DFT results

- cleavage of one H atom from adsorbed SiH2Br to form SiHBr* and H* on the Sc/Si termination of ScSi(010) (axes chosen so that c < a < b): r2SCAN+rVV10//rev-vdW-DF2 (remark: not checked against measurements; a bond is so stretched that an adsorbate may be little more than its pieces) reaction energy relative to isolated adsorbed species, without coadsorbate interactions 0.67 eV